formula  system  theory  remark  result
a free-standing (001) film of 4 cation layers cut from tetragonal (P42/nmc) Hf0.5Zr0.5O2  indexed on a 3.6 × 3.6 × 5.2 Å cell, Hf and Zr in alternate planes, in-plane lattice relaxed, with areas as cut, bare  r2SCAN+rVV10  this method missed its lab check; the film left that phase as it relaxed, and what it became depends on the search  surface relaxation of the metal-layer spacing d_1,2 compared with the bulk crystal (first layer outermost, mean of both surfaces) -5.3 %; surface relaxation of the metal-layer spacing d_2,3 compared with the bulk crystal (first layer outermost, mean of both surfaces) 6.8 %
HfO₂:La,Sc (P21/c monoclinic), La on 6.25% and Sc on 6.25% of cation sites, compensating vacancies on 3.12% of O sites  stress-free, one quasi-random Hf28La2Sc2O62 cell  PBEsol  -  mean static k value at fixed strain 18.7; minimum principal static dielectric constant (clamped, constant strain) 16.1; intermediate principal static κ at fixed strain 19.2; maximum principal value of the clamped static dielectric tensor (constant strain) 20.9
Al-doped wurtzite Ga₀.₇₅Sc₀.₂₅N with Al on 8.33% of cation sites  stress-free, one quasi-random Ga32Sc12Al4N48 cell, uniform polarization reversal through the layered hexagonal structure  LDA  the same calculation in r2SCAN+rVV10 missed its lab check; real films switch at far lower fields  intrinsic Ec from the steepest slope of the path (forward) 23.4 MV/cm; ideal coercive field from the steepest point of the switching energy profile, backward 23.6 MV/cm
the gas-phase abstraction RhCl(CO)2 + H → Rh(CO)2 + HCl  -  r2SCAN-D4//ωB97X-D3(BJ)  the same calculation in ωB97M-V missed its lab check on activation energies; the saddle lies below the separated products; part of the path wasn't followed, so the barrier may be higher  transition-state enthalpy at 298 K (relative to the separated reactants, doublet path) -108.3 kJ/mol
Si3Ge (P-4m2) with As on 0.694% of the Si sites (2.5×10²⁰ cm⁻³)  ordered alloy, periodic array of neutral dopants, site beside 2 Si and 2 Ge, at the undoped r2SCAN lattice, site symmetry mm2, no spin-orbit coupling  TASK on r2SCAN geometries  not checked against measurements; another form is close in energy, and other methods may prefer it; the sampled k-points may miss some valleys  Fermi level referenced to the CBM in the charged, jellium-compensated undoped cell with as many conduction electrons 0.299 eV
otherwise H-passivated 4H-SiC(0001) surface with bilayer-high steps  reaction C2H4(g) → C2H4* (addition to dangling bonds; one C atom bonds to each site) at two neighbouring atoms of a step's edge (bare C and bare C), 2.62 nm² cell  RPBE//r2SCAN+rVV10  not checked against measurements  adsorption energy prior to reaction, negative for binding 0.14 eV; energy of reaction, from isolated reactants to product -2.29 eV
ion-pair production in the gas phase (e + OsOF₂ → OsOF⁺ + F⁻ + e)  -  PBE0-D3(BJ)//ωB97X-D3(BJ)  not checked against measurements; a ground state's spin is unsure  minimum energy thermochemically required for the reaction at 0 K 11.07 eV
Y single atom on pristine 1H-phase MoS₂ monolayer, free-standing  -  HSE06+rVV10 on r2SCAN+rVV10 geometries  the same calculation in r2SCAN+rVV10 missed its lab check  E_bind at the most favourable binding site, free-atom reference, positive when bound 2.59 eV; energy at the penetration transition state, referenced to the free atom 1.00 eV